Simulation summary

Task: estimate the r²SCAN result for InAl3AsP3 (space group Amm2).
Answer: cell volume per atom 22.3 Å³ per atom

Task: estimate the vdW-DF-cx result for cubic GaIrTaLi (space group F-43m) (in the unit cell of LiTaIrAl).
Answer: calculated energy gap 0.81 eV

Task: estimate the r2SCAN+D3(BJ) result for O1-nickel(IV) oxide (ε_[1-100] = -0.8%, uniaxial).
Answer: cell volume per atom 9.7 Å³ per atom

Q: What does r²SCAN give for MgCd2HgSe4 (space group P3m1)?
A: The lowest ω_opt(Γ) (< 0 if imaginary) is 21.90 cm^-1, the mean κ_lat (T = 300 K) is 2.147 W/(m·K), the lattice thermal conductivity κ⊥ (normal to c) at 300 K is 2.605 W/(m·K), the lattice thermal conductivity κL along c at 300 K is 1.230 W/(m·K) and the average lattice thermal conductivity of the isotopically pure crystal at 300 K is 2.199 W/(m·K).